crystal  space group  system  method  remark  result  lab value
YCu  P63/mmc, No. 194  lattice fixed to that of YPt  MACE-MPA-0 (machine-learned potential)  -  min. optical phonon freq. at Γ (imag. as negative) 76.67 cm-1  -
LaCO3F  P-62m, No. 189  sheared by +3.6% between the [0001] and [11-20] axes  r²SCAN  -  static dielectric constant ε0 13.1  -
CsLiHfF6  P312, No. 149  -  GGA-PBEsol  -  average volume per atom 18.5 Å3/atom  -
ZnRhF6  R-3, No. 148  (0001) in-plane biaxial strain of +2.4%  r²SCAN  -  net magnetization 0.12 μ_B/atom  -
Ba3SrTa2O9  P-3m1, No. 164  (0001) in-plane biaxial strain of +2%  HSE12s  -  calculated min. direct gap 5.087 eV  -
Hg2GeSiAs4  I-42m, No. 121  -  HSE  -  D(E) averaged from about 0.2 eV below to about 0.2 eV above EF 0.062 states/eV per atom  -
WTe3Se8  R-3m, No. 166  2 GPa  r2SCAN+rVV10  -  D(E) averaged from about 0.4 eV below to about 0.4 eV above EF 0.359 states/eV per atom  -
Sn2PtS6  P-3m1  -  r²SCAN  doubtful: it includes the strain energy of another functional's geometry  ΔHf -0.49 eV per atom  -
wurtzite silicon carbide  -  -  DD-r2SCANH  -  calculated min. direct gap 5.460 eV  SiC (3C, F-43m): smallest direct gap = 6.0 eV (298 K)
Mg3CuNi2In3  P-62m, No. 189  -  GGA-PBEsol  -  min. optical phonon freq. at Γ (imag. as negative) 81.75 cm-1  -
hafnium ditelluride  I4/mmm, No. 139  -  SCAN+rVV10  -  D(E) averaged from about 0.2 eV below to about 0.2 eV above EF 0.950 states/eV per atom  -
orthorhombic silicon disulfide  Ibam, No. 72  -  rev-vdW-DF2  -  ΔE relative to I-42d 7.18 meV/atom  -
NaLi3B2F10  C2/m, No. 12  (001) in-plane biaxial strain of +0.5%  G0W0+BSE  -  binding energy E_bind of the lowest momentum-direct exciton 2.243 eV; photon energy of the first optically allowed exciton resonance 10.38 eV; n(589 nm) with excitonic effects 1.317  -
BiMoN3  Pmc21  -  GGA-PBEsol  without LO-TO splitting  top zone-centre optical mode 899 cm-1  -
D022 VPt3  I4/mmm, No. 139  +0.75% [110] uniaxial strain  PET-OMat-S (machine-learned potential)  -  strain energy 0.733 meV/atom; uniaxial stress (tension positive) 2.046 GPa  -
AgRhSe2  R3m, No. 160  -  r²SCAN  -  average volume per atom 19.6 Å3/atom  -